* NaAlSe2 (C2/c), (010) surface, 8.8 Å film: DFT (r2SCAN) ionization potential 6.2 eV
* RbTlAu2I4 (I222), (010) surface, 12.8 Å film: DFT (PBEsol) ionization potential 5.7 eV